DFT results

Formula, Symmetry, Case, Functional, Remark, Result
trimethyl(pyrrolidino)silane adsorbed on amorphous SiO2 with 4.1 OH per nm², -, "coverage 0.69 per nm², reacted: SiC7H18N (with H from the surface, unbound)", RPBE-D3//r2SCAN+rVV10, "the same calculation in r2SCAN+rVV10 missed its lab check; one small patch, and a learned potential made the glass; the surface is metastable, as it has a lower form; other products may be lower", reactive adsorption energy from the gas (negative if exothermic) -1.24 eV
zinc-blende aluminum arsenide, -, "Si-on-As substitution (Si(As)), [defect] = 1×10²⁰ cm⁻³, q = -1, ignoring scattering from mobile carriers", PBEsol (partly with r2SCAN force constants) + T-matrix and Boltzmann transport, the same calculation in r2SCAN missed its lab check on dopants that give free carriers; the defect's scattering is probably a little low, reduction of the lattice thermal conductivity at 300 K 28 %; added thermal resistivity at 300 K 5.4 m K/kW
amorphous HfO2/amorphous In3GaZn2O8 heterostructure, -, "O atom (bonded to 1 Ga at 1.80 Å, 1 Zn at 1.95 Å and 1 In at 2.14 Å; 3.0 Å from the defect's centre; 1.7 Å into the amorphous In3GaZn2O8 from the interface) at an O vacancy with added F (charge +1; 0.6 Å into the amorphous In3GaZn2O8 from the interface) in a stack", HSE06 ΔSCF, atoms' shifts narrowly missed their lab check; one small model of the interface; includes a wider rearrangement of the stack, core-level O 1s binding-energy shift (relative to the mean line inside the amorphous In3GaZn2O8 without the defect) 0.30 eV
amorphous In-Ga-Zn-O (In:Ga:Zn = 5:1:6), -, "O atom (bonded to 2 In and 1 Zn at 1.95 to 2.09 Å), quenched, defect-free, sample ID 4", LAK on r2SCAN geometries, such values missed their lab check; a learned potential made the glass, quadrupole coupling C_Q of ¹⁷O 4.09 MHz
HCO* → CH* + O* on Ni/Si-terminated NiSi(111), -, -, optB88-vdW//rev-vdW-DF2, the same calculation in rev-vdW-DF2 missed its lab check, activation barrier from the adsorbed reactant 0.54 eV
ZrO2:Sr (6.25 cat%) in the monoclinic P21/c phase with compensating V_O on 3.12% of sites, -, "Zr30Sr2O62 SQS supercell, one configuration, matched to the polar phase's (001) plane at -2% biaxial strain, own lowest-energy orientation", r2SCAN+rVV10, -, density 5.855 g/cm³; effective polar phonon frequency 338 cm-1
pristine (100) surface of TiN, -, "reaction [C4H9S]* + Mo(C6H6)2 → [C4H9S]Mo(C6H6)* + C6H6 at a full inhibitor layer of butanethiol (bound by BuSH → C4H9S* + ½ H2; 5.6 per nm²), less one molecule per cell,, simulation cell cross-section 1.78 nm²", optB88-vdW//r2SCAN+rVV10, "not checked against measurements; a structure isn't fully relaxed; from a constrained structure, not a true saddle; the reference layer relaxed to a lower form", transition-state energy (relative to the separated reactants) 2.75 eV
ferroelectric LiTaO3, R3c, interstitial F, DD-RSH-CAM, a lower state may be missing; the carriers may be the host's own; a charge may not be stable; the guest may have taken a host atom's site; a further charge may be stable; this method missed its lab check, highest stable charge 5 e
amorphous InGaZnO4, -, "O atom (bonded to 3 In and 1 Ga at 2.02 to 2.29 Å), defect-free, quenched sample 4", HSE06 on r2SCAN geometries, such values missed their lab check; a learned potential made the glass, quadrupole coupling C_Q of ¹⁷O -1.52 MHz
"clean Si(001)-(2×1) with a single substitutional Ge in the top layer, at the nearest equivalent site not directly bonded to the reaction site", -, "reaction PH3(g) → PH2* + H* (dissociative adsorption) at the two atoms of one dimer (bare Si and bare Si), periodic surface cell, 2.36 nm²", HSE06-D3(BJ)//r2SCAN+rVV10, not checked against measurements, reaction energy (from the separated reactants to the product) -2.40 eV
amorphous Si3N4 with 4.3 NH2 and 4.3 NH per 100 Å² of surface, -, "reaction N-H* + HfCp(OMe)3 → N-Hf(C5H5)(OMe)2* + MeOH (HfCp(OMe)3 = (cyclopentadienyl)trimethoxohafnium) at a full inhibitor layer of acetylacetone (enol) (bound by Hacac + NH2* → C5H7O2* + NH3; 3.4 per nm²), less one molecule per cell,, cell footprint 1.16 nm², gas pressure set to 10 Pa", transition-state theory on optB88-vdW//r2SCAN+rVV10, not checked against measurements; its edge-sharing tetrahedra may be unusually reactive; one patch of a glass that a learned potential made; the slab has a lower form; with estimated vibrations, Arrhenius activation energy of the reaction from the adsorbed state (250 °C) 1.73 eV; log10 of the rate constant of the reaction from the adsorbed state in s⁻¹ (250 °C) -3.5; log10 of the reverse rate constant in s⁻¹ (250 °C) 8.6; log10 of the reaction probability per collision (250 °C) -17.5
dimer-reconstructed Si(100)-(2×1) surface with each dimer atom capped by one H, -, "etch step (*Si)Si(OH)3 + H2O(g) + NH3(g) → *SiH + NH3(g) + Si(OH)4(g) (H2O breaking the last Si-Si back bond, with NH3 as the proton's relay; once the site has reacted with 2 H2O), 1.18 nm^2 surface supercell", transition-state theory on ωB97M-V//r2SCAN+rVV10, r2SCAN+rVV10 missed its lab check on barriers, "log10 of the rate constant of crossing the barrier in s⁻¹ (from the adsorbed state, 25 °C) 1.3; log10 of the rate constant of crossing the barrier in s⁻¹ (from the adsorbed state, 250 °C) 5.7; log10 of the rate constant of crossing the barrier in s⁻¹ (from the adsorbed state, 600 °C) 8.0"
clean W(110) surface, -, "(tert-butylimido)tris(dimethylamido)tantalum adsorbed on a full inhibitor layer of butanethiol (bound by BuSH → C4H9* + S* + ½ H2; 2.7 per nm²), simulation cell cross-section 1.48 nm²", transition-state theory on rev-vdW-DF2//r2SCAN+rVV10, not checked against measurements; with estimated vibrations, Arrhenius activation energy of molecular desorption (250 °C) 0.71 eV; log10 of the rate constant of molecular desorption in s⁻¹ (150 °C) 11.3; log10 of the rate constant of molecular desorption in s⁻¹ (250 °C) 12.9
magnesium oxide (MgO), "Fm-3m, #225", "N-on-O substitution (N(O)), charge 0, spin 1/2, about D3d symmetry, nucleus: O with 6 Mg at 2.10 to 2.12 Å, 2.96 Å from the atom with the most spin, mean of 6 alike", DD-PBE0 on HSE06 geometries, -, isotropic ¹⁷O hyperfine coupling a -6.78 MHz; axial ¹⁷O hyperfine coupling b (A∥ = a + 2b) -4.11 MHz; quadrupole coupling eQVzz/h of ¹⁷O -0.28 MHz; net spin on the atom (in its Voronoi cell) 0.022 electrons
"a 5-atom W cluster on hydroxylated α-Al2O3(0001), with 15.3 bridging OH per nm²", -, "lowest form found, unreacted with the surface", rev-vdW-DF2, the same calculation in r2SCAN+rVV10 missed its lab check; may include a change of the surface itself; rests on an intact structure that is metastable against reacting with the surface, energy to detach one atom as an isolated adatom 5.92 eV
the reaction HCOO* → CO2* + H* on Mo(110), -, -, optB88-vdW//rev-vdW-DF2, the same calculation in rev-vdW-DF2 missed its lab check, activation barrier from the adsorbed reactant 0.68 eV
dissociation of TiO(OH)⁻ into Ti(OH)⁻ and O in the gas phase, -, -, ωB97M-V//ωB97X-D3(BJ), not checked against measurements; a ground state's spin is unsure, dissociation energy at 0 K 7.06 eV
amorphous HfO2 with 6.7 OH per nm², -, "reaction O-[C3H7Cl2Si]* + HfCp(NMe2)3 → O-Hf(C5H5)(NMe2)2* + [C3H7Cl2Si]NMe2 (HfCp(NMe2)3 = (cyclopentadienyl)tris(dimethylamido)hafnium) at a full inhibitor layer of trichloro(propyl)silane (bound by Si(nPr)Cl3 + H* → SiC3H7Cl2* + HCl; 2.5 per nm²), 1.19 nm² cell", rev-vdW-DF2//r2SCAN+rVV10, "not checked against measurements; from a constrained structure, not a true saddle; one patch of a glass that a learned potential made", transition-state energy (relative to the separated reactants) 2.94 eV; activation barrier (from the adsorbed state) 3.67 eV
Ru(0001) at a terrace loading of 6.0 Cl/nm², -, "etch step *RuOCl + *Cl → RuOCl2(g) (the Ru is an adatom, and takes Cl from the terrace), 1.01 nm^2 surface supercell", RPBE//r2SCAN+rVV10, not checked against measurements, "reaction energy (to the adsorbed products, before desorption) -0.04 eV"
ruthenium aluminide (RuAl), "Pm-3m, #221", "tensile loading in the [111] direction, uniaxial stress state", r2SCAN, "run without spin, though a magnetic state lies lower at the highest stress; past the first instability in r2SCAN", strain energy (at 30% tensile strain) 458.3 meV/atom
gas-phase NH2⁺ formation via e⁻ + GaH2(NH2) → GaH2 + NH2⁺ + 2e⁻, -, -, r2SCAN-D4//ωB97X-D3(BJ), not checked against measurements, thermochemical threshold energy at 0 K 14.88 eV
gaseous Si(SiH3)F2⁺, -, "singlet, cation of: difluoro(silyl)silicon", ωB97X-D3(BJ), -, Si-Si distance 2.379 Å; Si-F distance (center to ligand) 1.548 Å; F-Si-F angle (at the central atom) 112 degrees; F-Si-Si angle (at the central atom) 124 degrees
a-In-Ga-O (cation ratio In:Ga = 1:5), -, "O atom (bonded to 3 Ga; 2.83 Å from the defect) at an O vacancy holding one H (charge -1; as H on metal; the missing O was bonded to 3 Ga; nearest metals Ga at 1.8 Å, Ga at 1.9 Å, Ga at 2.2 Å, Ga at 3.3 Å and Ga at 3.9 Å)", r2SCAN, "such values missed their lab check; a learned potential made the glass; metals trap two of the electrons, and in HSE06 such forms are almost never as stable as charge +1", quadrupole coupling C_Q of ¹⁷O 4.30 MHz; field-gradient asymmetry η 0.37
gas-phase reaction AsI3 → AsI2 + I, -, -, CCSD(T)//PBE0-D3(BJ), -, bond dissociation enthalpy at 298 K 176.2 kJ/mol
0.25 ML O(fcc)/Ir(111)-(2×2), -, "surface Ir atom (bonded to 9 Ir, and to O of the adsorbate; 1.2 Å below the adsorbate-free surface's top heavy atom) beside intact adsorbed OH, surface coverage 0.98 nm⁻²", r2SCAN+rVV10, -, shortest bond length Ir-Ir 2.70 Å; longest bond length Ir-Ir 2.74 Å; bond length Ir-O (to the adsorbate) 1.95 Å
reaction NbF5(g) + 2 SiCl4(g) + 13/2 H2(g) → NbSi2(s) + 8 HCl(g) + 5 HF(g), -, -, optB88-vdW//rev-vdW-DF2, "this method missed its lab check, putting depositions too far uphill", electronic reaction energy 9.99 eV; reaction free energy with each gas at 1 bar (200 °C) 7.68 eV; reaction free energy with each gas at 1 bar (300 °C) 7.13 eV; reaction free energy with each gas at 1 bar (400 °C) 6.59 eV
lead telluride (PbTe), "Fm-3m, #225", "(110) face, slab with a stepped cut, 16.2 Å thick, in-plane periodicity 6.54 Å by 9.24 Å", r2SCAN, may be a surface state, depth of the highest filled level below the vacuum level 4.93 eV
NiAl(110) + 4.3 S/nm² (adsorbed on the bare surface), -, "reaction S(g) → S(surface), 0.92 nm^2 surface supercell", r2SCAN+rVV10, this method missed its lab check, mean reaction energy (from zero up to this coverage) -5.04 eV
gas-phase reaction AlH2(CF3) → AlH2 + CF3, -, -, a collision-limit estimate on PBE0-D3(BJ), not checked against measurements, log10 of an upper bound on the high-pressure rate constant in s⁻¹ (200 °C) -16.5; log10 of an upper bound on the high-pressure rate constant in s⁻¹ (300 °C) -10.7; log10 of an upper bound on the high-pressure rate constant in s⁻¹ (400 °C) -6.5
gaseous WF3(OH)⁻, -, "doublet, anion of: trifluoro(hydroxo)tungsten", ωB97X-D3(BJ), -, largest F-W-O angle 176 degrees
free pair of neutral titanium and iron atoms, -, "spin treatment: unrestricted, state: lowest found", scalar-relativistic r2SCAN, -, expectation value of S² (0.2 Å apart) 6.02; expectation value of S² (0.25 Å apart) 0.00; expectation value of S² (0.3 Å apart) 0.00; expectation value of S² (0.35 Å apart) 0.00; expectation value of S² (0.4 Å apart) 2.01; expectation value of S² (0.45 Å apart) 2.04
a-In-Zn-O (cation ratio In:Zn = 1:3), -, "O atom (neighbours Zn at 1.94 Å (which has 4 O), Zn at 1.99 Å (4 O), Zn at 2.00 Å (4 O), Zn at 2.22 Å (5 O)), pristine, quenched model 2, 1 eV broadening, energies calibrated against the measured ZnO peak", r2SCAN with half a core hole, such values missed their lab check; a learned potential made the glass, onset of the O K-edge absorption (where the cross-section reaches 0.25 Mb) 531.70 eV; centroid of the O K-edge absorption (over 528 to 548 eV) 538.51 eV; peak energy of the O K-edge absorption (1st of 4 peaks) 536.3 eV; peak energy of the O K-edge absorption (2nd of 4 peaks) 538.5 eV; peak energy of the O K-edge absorption (3rd of 4 peaks) 541.2 eV; peak energy of the O K-edge absorption (4th of 4 peaks) 543.3 eV